Computed values

formula & space group & system & theory & remark & net moment [μB/atom] \\
\hline
FeCoNi$_4$ & C2/m & - & r2SCAN & - & 1.20 \\
C$_8$H$_{32}$B$_6$CrO$_2$ & P2$_1$/c & at 4.5 GPa & HSE06 & not the ground state; doubtful: the run may have ended in a false, metastable or unconverged electronic or spin state & 0.04 \\
samarium disulfide & P2$_1$/c & - & PBEsol & - & 1.71 \\
CoNi4 & I4/m & +4.5% shear strain between [110] and [001] & HISS & - & 0.98 \\
CaNiO$_2$ & P4/mmm & at 12 GPa & PBEsol & - & 0.10 \\
MnTaSe$_3$ & P2$_1$/m & at 1 GPa & LDA & - & 0.00 \\
Mn$_2$GeSe$_4$ & I$\bar{4}$2m & - & r2SCAN & doubtful: it relaxed to a cell whose proportions differ from the given one's by over 8% & 0.00 \\
CsTiSe$_2$ & C2/c & -2% biaxial strain in the (100) plane & r2SCAN & - & 0.25 \\
Ta$_2$Mn$_3$Al & P4/mmm & -3.6% biaxial strain in the (110) plane & optB86b-vdW & - & 0.25 \\
CsRbIrCl$_4$Br$_2$ & I$\bar{4}$m2 & +3.6% biaxial strain in the (001) plane, other dimensions held & AM05 & - & 0.11 \\
MnGeF$_4$ & R$\bar{3}$m & - & r2SCAN-L & - & 0.83 \\
MnCo$_3$Pd & Imm2 & - & SCAN+rVV10 & doubtful: the result may owe much to the strain of another method's geometry & 1.80 \\
Co$_3$PtNi$_2$ & P2/m & - & LDA & - & 1.10 \\
MoMnOsZn & F$\bar{4}$3m & - & PBEsol+SOC & - & 0.22 \\
Mo3Co4Sn2 & P-3m1 & +3.38% shear strain between [1-100] and [0001] & r2SCAN+rVV10 & - & 0.81 \\
Ta$_2$Re$_2$STe$_7$ & P3m1 & - & TASK & - & 0.00 \\